[r2SCAN+rVV10//rev-vdW-DF2] decomposition of AlCl* to Al* and Cl* on the (110) surface of RhAl, Al/Rh-terminated and precovered with 7.9 P per nm², lateral cell area: 1.01 nm² (remark: the same calculation in rev-vdW-DF2 missed its lab check on clean surfaces' barriers; the surface itself rearranges; the layer rearranges into a lower form than its reference; the layer has a lower arrangement that the search missed; the barrier may be too high, as the path starts above the reactants' lowest state; counts from the reactant's rearranged layer; the top may be too high, as its layer is in a higher form than the reactant's; the search may have missed a lower arrangement of the layer): activation barrier from the adsorbed reactant = 2.33 eV
[binary-encounter-Bethe (BEB) theory on G0W0 levels//ωB97X-D3(BJ)] gaseous Rh(CO)(NO), name: carbonyl(nitrosyl)rhodium (remark: not checked against measurements): total electron-impact ionization cross section at 70 eV = 12.9 Å², total electron-impact ionization cross section at 100 eV = 12.9 Å², total electron-impact ionization cross section at 200 eV = 10.9 Å², total electron-impact ionization cross section at 500 eV = 6.71 Å², total electron-impact ionization cross section at 1000 eV = 4.15 Å²